Simulation summary

Formula, System, Method, Remark, Isotropic static electronic polarizability [Å^3]
gaseous IrBr3, name: iridium tribromide, ωB97M-V without VV10//ωB97X-D3(BJ), not checked against measurements, 16.9
gaseous ZrCl4(C2H4), name: tetrachloro(ethylene)zirconium, ωB97M-V without VV10//ωB97X-D3(BJ), not checked against measurements, 18.2
gaseous NFBr, name: bromofluoronitrogen, ωB97M-V without VV10//ωB97X-D3(BJ), not checked against measurements, 5.14
gaseous SbClBr, name: bromochloroantimony, ωB97M-V without VV10//ωB97X-D3(BJ), not checked against measurements, 11.6
gaseous MoFCl3, name: trichlorofluoromolybdenum, ωB97M-V without VV10//ωB97X-D3(BJ), not checked against measurements, 12.7
gaseous CoS, name: cobalt monosulfide, ωB97M-V without VV10//ωB97X-D3(BJ), not checked against measurements, 8.91
gaseous PbI4, name: lead tetraiodide, ωB97M-V without VV10//ωB97X-D3(BJ), not checked against measurements, 29.8
gaseous PtCl4, name: platinum tetrachloride, ωB97M-V without VV10//ωB97X-D3(BJ), not checked against measurements, 21.9
gaseous Ir(Me-amd)2, "name: bis(N,N'-dimethylacetamidinato)iridium", ωB97M-V without VV10//ωB97X-D3(BJ), not checked against measurements, 26.8
gaseous W(NH2)2, name: diamidotungsten, ωB97M-V without VV10//ωB97X-D3(BJ), not checked against measurements; a ground state's spin is unsure, 10.6
gaseous AsH2Ph, name: phenylarsine, ωB97M-V without VV10//ωB97X-D3(BJ), not checked against measurements, 15.3
gaseous MoCl2, name: molybdenum dichloride, ωB97M-V without VV10//ωB97X-D3(BJ), not checked against measurements, 10.7
gaseous GeMe3(NEtMe), name: (ethylmethylamino)trimethylgermane, ωB97M-V without VV10//ωB97X-D3(BJ), not checked against measurements, 17.0
gaseous YF, name: yttrium monofluoride, ωB97M-V without VV10//ωB97X-D3(BJ), not checked against measurements, 17.5
gaseous ZrCpH, name: (cyclopentadienyl)hydridozirconium, ωB97M-V without VV10//ωB97X-D3(BJ), not checked against measurements, 18.0
gaseous P(OH)2, name: dihydroxophosphorus, ωB97M-V without VV10//ωB97X-D3(BJ), not checked against measurements, 5.48